| Compound | Space group | Case | Theory | Remark | Formation energy [eV/atom] | experiment |
|---|---|---|---|---|---|---|
| C3Si3N8 | P-6 | - | RPBE | doubtful: it includes the strain energy of another functional's geometry | 0.18 | - |
| CsSr2AsCl2 | P-6m2 | - | r2SCAN | doubtful: it includes the strain energy of another functional's geometry | -1.95 | - |
| Mg6ZnO7 | R-3m | - | PBEsol+D3(BJ) | doubtful: it includes the strain energy of another functional's geometry | -2.70 | - |
| Sc5N3P2 | R-3m | - | LAK | doubtful: it includes the strain energy of another functional's geometry | -1.65 | - |
| Na2ZnSnO4 | P-1 | - | PBEsol | - | -1.71 | - |
| GaAl2N3 | Cm | Cm order with 44% unlike pairs | PBE | - | -1.09 | - |
| Si2P2O | I4/mmm | - | PBE | - | -0.67 | - |
| In3Cu5O4 | C2/m | - | MACE-MPA-0 (machine-learned potential) | - | -0.51 | - |
| Na2FBr | P4/mmm | - | PBEsol | - | -2.00 | - |
| C16 Zr2Rh | - | - | PET-OMAD-S (machine-learned potential) | - | -0.57 | - |
| MgCr3Fe2O8 | Cm | - | PBE+U | - | -2.27 | - |
| LiHg | P-6m2 | - | PBE | - | -0.26 | LiHg (Pm-3m): formation enthalpy -20.8 kcal/mol |